Q: What does DFT-LDA give for BaMgCu2Al2 (P-3m1)?
A: The electronic DOS in a window of about ±0.2 eV centered on the Fermi energy is 0.512 states/eV per atom.

Task: estimate the PET-OMat-S (machine-learned potential) result for GaCu3Ti2 (R-3m).
Answer: lowest optical-branch frequency at the BZ center (negative for an imaginary mode) 89.80 cm^-1